DFT results

Pd4Pt2Fe4CrMn in P-1 by PET-OMat-S (machine-learned potential) => bulk modulus 140 GPa
AuZrGe2 in P4/mmm, Li incorporated on the Au sublattice (Li_Au), 1 in 8 by r²SCAN => substitution energy -0.34 eV
Co8RhIr5 in C2 by GGA-PBEsol => mean distance from Ir to its 12 nearest neighbours 2.601 Å, mean distance from Rh to its 12 nearest neighbours 2.574 Å
Rb2CdCl2Br2 in I4/mmm, neutral Br vacancy, 35-atom cell by HSE => calculated widest gap near the Fermi level 3.344 eV, largest spin moment on one atom 0.144 μB
Au4Sr5Ge in P4/mmm, La incorporated on the Sr sublattice (La_Sr) (site 3 of 3), 1 in 20 by MACE-MPA-0 (machine-learned potential) => substitution energy -0.36 eV
A15 niobium-germanium, Na incorporated on the Ge sublattice (Na_Ge), 1 in 8 by r²SCAN => density of states within about 0.4 eV of the Fermi level 1.005 states/eV per atom
PdRhBaSb2 in P4/nmm by r²SCAN+D3(BJ)+SOC (remark: doubtful: it includes the strain energy of another functional's geometry) => formation energy -0.85 eV/atom
(11-20)-oriented CaBa4Te5 surface in R-3m, 9.6 Å film by HSE => mean distance to the nearest neighbour 3.296 Å, distance between the film's outermost nuclei 7.530 Å, shortest distance between two atoms 3.050 Å